With DD-r²SCAN, we obtain for substitutional technetium on the hafnium site in baddeleyite-type HfO$_2$ (net spin 1 μB at charge +2 and 2 μB at charge +1) a transition level above valence band (+2/+1) of 1.25 eV and a transition level below conduction band (+2/+1) of 5.33 eV.